Simulation summary

Crystal & Symmetry & System & Functional & Computed band gap E$_{g}$ [eV] \\
\hline
silver aluminum gallium selenide Ag$_{2}$AlGaSe$_{4}$ & Pc & - & HSE06 & 1.96 \\
IrPTe(010) surface & Pca2$_{1}$ & film 6.1 angstroms in thickness & GW (G0W0 from r2SCAN) & 1.61 \\